Q: What does rev-vdW-DF2 give for Al(iPr-amd)Cl2 adsorbed on Al/Cu-terminated θ-CuAl2(101) (iPr-amd: N,N'-diisopropylacetamidinate)?
A: The ΔE_ZPE,ads is 0.01 eV, the q_Bader(ads) is -0.47 e, the work function shift on adsorption at 1 adsorbate per 1.88 nm² is -0.52 eV and the maximum harmonic vibrational wavenumber of the adsorbate is 3068 cm^-1.

Task: estimate the rev-vdW-DF2 result for Al(iPr-amd)I2 adsorbed on Al/Cu-terminated η2-CuAl(001) (axes b < c < a) (iPr-amd: N,N'-diisopropylacetamidinate) (remark: some starts fell apart, so it may be short-lived).
Answer: ΔE_ZPE,ads 0.02 eV, q_Bader(ads) -0.55 e, work function shift on adsorption at 1 adsorbate per 1.48 nm² -0.67 eV and maximum harmonic vibrational wavenumber of the adsorbate 3099 cm^-1

Q: What does rev-vdW-DF2 give for CH3Br/ScSi(010) (Sc/Si-terminated, axis convention c < a < b)?
A: The ΔE_ZPE,ads is 0 eV, the q_Bader(ads) is -0.23 e, the work function shift on adsorption at 1 adsorbate per 1.16 nm² is -0.29 eV and the maximum harmonic vibrational wavenumber of the adsorbate is 3111 cm^-1.

Q: What does rev-vdW-DF2 give for Al-terminated D0₂₃-ZrAl3(110) with adsorbed Al(N(CH3)2)(CH3)2 (remark: some starts fell apart, so it may be short-lived)?
A: The ΔE_ZPE,ads is 0.04 eV, the q_Bader(ads) is -0.98 e, the work function shift on adsorption at 1 adsorbate per 1.47 nm² is -0.43 eV and the maximum harmonic vibrational wavenumber of the adsorbate is 3008 cm^-1.